Computed values

1. amorphous Ta3N5, reaction Ta-N + CH3OH → Ta-OCH3 + H-N of one molecule with one Ta-N bond, at one 2.2 Å bond picked as typical, with the attacked Ta bonded to 6 N, and the leaving N to 4 Ta at angles of 97°, 112° and 122° to the bond, before the molecule comes: r²SCAN+rVV10 (remark: a learned potential made the glass) Bader charge of the attacked Ta 2.64 e, Bader charge of the leaving N -1.58 e